Simulation summary

| crystal | space group | system | functional | result |
|---|---|---|---|---|
| Pd₃Se₂Te₈Ti₂ | P3m1 | Nb_Ti defect (next to 3 Se and 3 Te), 1 out of 6 | r²SCAN+SOC | density of states within about 0.4 eV of the Fermi level 0.568 states/eV per atom |
| Al₃Ca₂Rh | R3̄m | La_Ca defect, 1 out of 8 | DFT (r2SCAN) | lattice constant a 5.529 Å; lattice constant c 13.45 Å; mean distance from the doped site to its 16 nearest neighbours 3.284 Å; change in volume per atom 1.057 % |
| CoFeMn₂ (100) surface | I4̄m2 | thickness t = 3.5 Å | DFT (PBEsol) | net moment 2.77 μB per atom |
| CoNb₃ | Pm3̄n | - | MACE-MPA-0 (machine-learned potential) | energy of formation -0.03 eV per atom |
| Y2ScZn | P4mm | (110) surface, 12.1 Å film | DFT (PBEsol) | surface energy 1.13 J/m² |
| HfZrTi3N5 | R3m | C substituting for N (site 3 of 5), 20% C | DFT (PBEsol) | density of states within about 0.4 eV of the Fermi level 0.343 states/eV per atom |
| LaHfNbN3 | P21/m | (100) surface, 11.1 Å film | vdW-DF-C09 | density of states within about 0.2 eV of the Fermi level 0.395 states/eV per atom |
| Al₃NbRh₂ (110) surface | P4/mmm | thickness t = 8.3 Å | hybrid DFT (HSE06) | work function 4.44 eV |
| Ba₂CaS₃ (001) surface | Immm | thickness t = 13.0 Å | DFT (r2SCAN) | electron affinity 1.19 eV |
| TiRuRhAl | F-43m | (110) surface, 10.6 Å film | DFT (r2SCAN) | work function 4.46 eV |
| B₂NbZr | Amm2 | neutral v_Zr defect, calculated in a cell of 28 atoms | DFT (r2SCAN) | mean outward shift of the defect site's first shell of neighbours 0.033 Å; largest shift of a host atom 0.075 Å |
| N₄NbTaV₂ | P6̄m2 | - | SCAN+rVV10 | density of states within about 0.4 eV of the Fermi level 0.287 states/eV per atom |